First-principles data

Ti2HfCN2 (space group P-3m1, trigonal) by DFT-PBEsol => c33 488.9 GPa, c44 205.2 GPa, isotropically averaged Drude plasma energy 6.081 eV, Drude ħω_p (ab-plane component) 6.481 eV, ωp ∥ c 5.187 eV, ρ × λ (directional average) 9.221 10⁻¹⁶ Ω m²
Cu2SrSe2 (space group I4/mmm, tetragonal) by DFT-PBEsol => c33 117.4 GPa, c44 14.75 GPa, VRH Poisson's ratio 0.346, longitudinal acoustic velocity (polycrystalline average) 3.968 km s⁻¹, transverse acoustic velocity vT in polycrystalline form 1.927 km s⁻¹, Debye temperature from elastic constants 239.7 K
Al3AgCo (space group P3m1, trigonal) by DFT-PBEsol => c33 250.1 GPa, c44 73.18 GPa, isotropically averaged Drude plasma energy 4.584 eV, Drude ħω_p (ab-plane component) 5.012 eV, ωp ∥ c 3.580 eV, ρ × λ (directional average) 16.47 10⁻¹⁶ Ω m²
delafossite InAgO2 (space group R-3m, rhombohedral), -1% biaxial strain in the (0001) plane by DFT-PBEsol => c33 334.8 GPa, c44 10.17 GPa, energy relative to the unstrained structure 2.176 meV/atom, average in-plane stress (σxx + σyy)/2 (tensile > 0) -2.014 GPa, VRH Poisson's ratio 0.389